DFT results

* Cu8Al3 [C2/m], (100) surface, 8.0 Å film: vdW-DF3-opt2 (remark: doubtful: it includes the strain energy of another functional's geometry) E_surf 1.94 J/m²
* AgCu4 [I4/mmm], (110) surface, 7.5 Å film: EAM (force field) E_surf 1.20 J/m²
* intermetallic SrRhZn(100) surface [P4/nmm], 6.7 Å slab: r2SCAN+rVV10+SOC E_surf 1.05 J/m²
* intermetallic Sc5Co4Pd(110) surface [P4/mmm], 6.5 Å slab: vdW-DF2 (remark: doubtful: it includes the strain energy of another functional's geometry) E_surf 1.49 J/m²
* scandium titanium boride (Sc2TiB6) [P6/mmm], (10-10)-oriented surface, 9.3 Å slab: DFT (r2SCAN) E_surf 3.06 J/m²
* intermetallic MnAl(101) surface [I4_1/amd], 9.9 Å slab: PET-OMat-S (machine-learned potential) E_surf 2.09 J/m²
* hafnium tantalum carbide (Hf2Ta2C3) [R3m], (11-20)-oriented surface, 6.4 Å slab: DFT (r2SCAN) E_surf 3.30 J/m²
* Pt2Ag3 [R-3m], (10-11) surface, 9.6 Å film: hybrid DFT (HSE06) (remark: doubtful: it includes the strain energy of another functional's geometry) E_surf 1.30 J/m²
* Ni2HfGe2 [I4/mmm], (100) surface, 3.8 Å film: DFT (PBEsol) E_surf 1.78 J/m²
* intermetallic TiTaNbRh(110) surface [P4mm], 6.7 Å slab: DFT (r2SCAN) E_surf 2.39 J/m²
* intermetallic V2Sn(110) surface [I4/mmm], 11.4 Å slab: SCAN+rVV10 (remark: doubtful: it includes the strain energy of another functional's geometry) E_surf 1.79 J/m²
* MoSi2-type Ti2Pd(101) surface [I4/mmm], 11.8 Å slab: DFT (PBEsol) E_surf 2.24 J/m²
* rubidium potassium cadmium oxide (RbKCdO2) [I4mm], (110)-oriented surface, 11.3 Å slab: DFT (r2SCAN) E_surf 0.19 J/m²
* PdIn4 [P4/nbm], (001) surface, 11.6 Å film: DFT (LDA) (remark: doubtful: it includes the strain energy of another functional's geometry) E_surf 0.56 J/m²
* intermetallic NbCo4Al5(110) surface [P4/mmm], 4.0 Å slab: DFT (r2SCAN) E_surf 2.35 J/m²
* intermetallic MnNi3(100) surface [I4/mmm], 7.0 Å slab: BEEF-vdW (remark: not the ground state; doubtful: it includes the strain energy of another functional's geometry) E_surf 2.00 J/m²
* intermetallic ScAu8Ga2(100) surface [P-1], 9.9 Å slab: DFT (r2SCAN) (remark: doubtful: it includes the strain energy of another functional's geometry) E_surf 0.86 J/m²
* Ag5Al [P-62m], (10-10) surface, 8.6 Å film: DFT (r2SCAN) E_surf 1.08 J/m²
* intermetallic V3W6Cr2(110) surface [C2/m], 8.5 Å slab: hybrid DFT (HSE06) (remark: doubtful: it includes the strain energy of another functional's geometry) E_surf 3.69 J/m²
* Y3As2Bi(10-10) surface [P-3m1], 7.2 Å slab: r2SCAN+SOC (remark: doubtful: it includes the strain energy of another functional's geometry) E_surf 1.61 J/m²
* intermetallic Rh3CuZn2(010) surface [Cmmm], 12.6 Å slab: PET-OMat-S (machine-learned potential) E_surf 1.62 J/m²
* Li3ClI2(100) surface [Imm2], 4.3 Å slab: hybrid DFT (HSE06) E_surf 0.11 J/m²
* lanthanum ruthenium iridium boride (LaRuIrB2) [I-4m2], (100)-oriented surface, 5.9 Å slab: DFT (r2SCAN) E_surf 2.21 J/m²
* CaIrSn3 [I4mm], (100) surface, 4.7 Å film: DFT (LDA) (remark: doubtful: it includes the strain energy of another functional's geometry) E_surf 0.86 J/m²
* intermetallic Sc5In2Al(100) surface [I4/mmm], 8.9 Å slab: DFT (r2SCAN) E_surf 1.15 J/m²
* magnesium tin nitride (MgSnN2) [Pna2_1], (100)-oriented surface, 14.8 Å slab: DFT (LDA) (remark: doubtful: it includes the strain energy of another functional's geometry) E_surf 1.90 J/m²
* intermetallic MgCu5(100) surface [C2/m], 11.6 Å slab: PET-MAD-S 1.6 (machine-learned potential) E_surf 1.83 J/m²
* nickel silver tin antimonide (Ni3AgSn2Sb) [Cm], (010)-oriented surface, 4.1 Å slab: hybrid DFT (HSE06) (remark: doubtful: it includes the strain energy of another functional's geometry) E_surf 0.97 J/m²
* intermetallic V4W5(001) surface [C2/m], 6.5 Å slab: DFT (r2SCAN) E_surf 3.86 J/m²
* intermetallic Mg3Hf3Zr(0001) surface [P6_3/m], 7.4 Å slab: DFT (PBEsol) E_surf 1.38 J/m²
* intermetallic Sr2Ca2Zn3(10-11) surface [R-3m], 8.9 Å slab: HSE12 (remark: doubtful: it includes the strain energy of another functional's geometry) E_surf 0.59 J/m²
* hafnium titanium phosphide (Hf3TiP4) [P3m1], (11-20)-oriented surface, 9.0 Å slab: DFT (PBEsol) E_surf 1.98 J/m²